Crystal & System & Functional & Remark & Result \\
\hline
amorphous SiO2 with 4.1 OH per 100 Å² of surface & reaction O-H* + HfCp(NMe2)3 → O-Hf(C5H5)(NMe2)2* + HNMe2 (HfCp(NMe2)3 = (cyclopentadienyl)tris(dimethylamido)hafnium) at a full inhibitor layer of (dimethylamino)dimethyl(octyl)silane (bound by SiMe2(nOct)(NMe2) + H* → SiC10H23* + C2H7N; 2.8 per nm²), 1.45 nm² cell & rev-vdW-DF2//r2SCAN+rVV10 & not checked against measurements; from a constrained structure, not a true saddle; one patch of a glass that a learned potential made; the slab has a lower form & transition-state energy (relative to the separated reactants) 4.02 eV; activation barrier (from the adsorbed state) 5.02 eV; shift of the transition-state energy by the inhibitor (inhibited less uninhibited surface, each at its best site) 5.49 eV \\
bare W(110) & reaction HfCp2Cl2 → Hf(C5H5)2Cl* + Cl* (HfCp2Cl2 = dichlorobis(cyclopentadienyl)hafnium) at a full inhibitor layer of aniline (bound by aniline → C6H6N* + ½ H2; 2.7 per nm²), 1.48 nm² cell & optB88-vdW//r2SCAN+rVV10 & not checked against measurements; the top may be a constrained point on the way into the layer & transition-state energy (relative to the separated reactants) -0.77 eV \\